DFT results

cubic NiP2 (Pa-3); PBEsol; length of lattice vector a 5.398 Å; ρ 5.095 g/cm3; nearest-neighbor distance averaged over all atoms 2.210 Å; vs lab value: a = 5.483 Å (pyrite, 298 K), density = 4.7 g/cm³ (pyrite)
Ag3Pt (Pm-3m, cubic); optB88-vdW; cell volume per atom 17.4 Å^3/atom